DFT results

| crystal | symmetry | theory | hole polaron binding energy (Fröhlich model) [meV] | electron Fröhlich polaron binding energy [meV] |
|---|---|---|---|---|
| Ag2CdGeS4 | Pmn21 | r2SCAN meta-GGA | 31 | 14 |
| GaAl3N4 | Pmn21 | r2SCAN meta-GGA | 153 | 70 |
| K3SbS4 | Cmc21 | r2SCAN meta-GGA | 95 | 72 |
| monoclinic zirconium(IV) oxide | P21/c, no. 14 | r2SCAN meta-GGA | 297 | 248 |
| monoclinic Ba4Te2SeS | P2/m, no. 10 | r2SCAN meta-GGA | 51 | 42 |
| Al4B6O15 | R3 | r2SCAN meta-GGA | 594 | 203 |
| FeAsTe | P21/c | r2SCAN meta-GGA | 12 | 16 |
| CdZn3Se4 | P-43m | r2SCAN meta-GGA | 28 | 11 |
| CaZnP | C2/m | r2SCAN meta-GGA | 33 | 25 |
| trigonal Mo2SeS3 | P3m1, no. 156 | r2SCAN meta-GGA | 1 | 1 |
| orthorhombic BaCu2Se2 | - | r2SCAN meta-GGA | 21 | 13 |